{"compound": "F at the Cu/TiN coincidence phase boundary with (111) planes facing each other and N-terminated TiN", "system": "substituting on the most open Cu site, one solute atom per 0.66 nm², matched at 4:3 surface cells, rotated by 30°, TiN strained by -2.4% and -2.4%", "method": "DFT (r2SCAN)", "remark": "not checked against measurements; an idealized interface, with no sites tried inside the TiN", "energy change on moving the solute from a substitutional site in bulk Cu to the segregation site [eV]": 0.14}
{"compound": "amorphous InGaZnO4 (cooled at 270 K/ps)", "system": "Ga atom (bonded to 4 O at 1.78 to 1.87 Å), defect-free, quenched sample 7", "method": "HSE06 on r2SCAN geometries", "remark": "such values missed their lab check; a learned potential made the glass", "⁷¹Ga quadrupolar coupling constant C_Q [MHz]": 17.7}
{"compound": "β-silicon nitride", "space_group": "P63/m", "system": "hydrogen–carbon defect pair (H_i–C_Si), net spin 1 μB at charge -2 and 0 μB at charge -3, in a metastable form at charge -2", "method": "HISS", "remark": "one charge is never the lowest (negative U); this method missed its lab check", "(2-/3-) level relative to the valence band maximum [eV]": 4.52, "(2-/3-) level's depth below the conduction band minimum [eV]": 2.10}
{"compound": "rock salt GaN with Er on 41.7% of the cation sites", "system": "stress-free, one quasi-random Ga28Er20N48 cell", "method": "r2SCAN+rVV10", "remark": "this method missed its lab check", "ΔE vs. wurtzite (B4) [meV per formula unit]": 300.7}